DFT results

Within DD-PBE0, interstitial H in amorphous In-Ga-Zn oxide (In:Ga:Zn = 1:1:2) (162-atom sample no. 2, Fermi level at the conduction band minimum, against ½H2) (remark: a learned potential made the glass; not checked against measurements; includes a lasting rearrangement of the glass) is found to have a formation energy at the most stable site (charge -1, as a hydroxyl beside two trapped electrons) of -0.97 eV.